Computed values

When the TiC-gated stack (high-k: 2.5 nm HfO2, IL: 0.7 nm SiO2) incorporating 3 N (O plane) and 4 Al (contact plane) is calculated with drift-diffusion with the PBEsol/HSE06 barrier, the threshold voltage is 0.0189 V.
We ran VASP (PBE) on the TiN/HfO2 (2.1 nm)/SiO2 (0.5 nm) stack with 1 Y in the cap plane, 3 N in the O plane and 4 Mo in the contact plane and found that its threshold voltage is 0.491 V, its log10 of the gate leakage is -5.08 A/cm², its channel charge is 3.40 10¹²/cm² and its effective work function is 4.69 eV.
We ran VASP (PBE) on TaC on 1.4 nm HfO2 and 0.4 nm SiO2, oxygen plane with 2 N, contact plane with 3 Ru and found that its threshold voltage is 0.0816 V, its channel charge is 14.4 10¹²/cm² and its effective work function is 4.27 eV.
We ran drift-diffusion with the PBEsol/HSE06 barrier on the MoC electrode on 2.8-nm-thick HfO2 and 0.7-nm-thick SiO2 with 1 aluminum atom(s) in the capping plane, 3 oxygen-plane and 4 contact-plane sites unoccupied, and 3 nitrogen atom(s) in the second plane and found that its threshold voltage is 0.480 V and its channel charge is 2.56 10¹²/cm².
When HfN/HfO2/SiO2 (t_HfO2 = 2.2 nm, t_SiO2 = 0.7 nm, O plane with 3 C) is calculated with drift-diffusion with the PBEsol/HSE06 barrier, the threshold voltage is 0.233 V.